First-principles data

With r2SCAN with spin–orbit coupling, we obtain for monoclinic InPaBr6 [C2/m, no. 12] a SOC-corrected r2SCAN band gap of 1.29 eV.
Calculations on tetragonal Ni4RhCu4 [I4/mmm, no. 139] with r²SCAN yield a shear modulus G of 71.0 GPa, a Young's modulus of elasticity of 189 GPa, a Poisson's ratio of 0.33, a calculated density of 9.63 g/cc, a bulk modulus −V(∂P/∂V) of 189 GPa and a universal anisotropy index (5G_V/G_R + K_V/K_R − 6) of 1.6.
With HSE06, we obtain for trigonal RbTlNiCl6 [P312, no. 149] a theoretical smallest direct gap of 3.52 eV and a theoretical SOC-corrected band gap of 3.49 eV.
Calculations on triclinic K8Cr4UO18(NO3)2 [P-1, no. 2] with r²SCAN yield an elastic stiffness C45 of 0.3 GPa, an elastic stiffness C46 of 0.9 GPa and an elastic stiffness C56 of -1.2 GPa.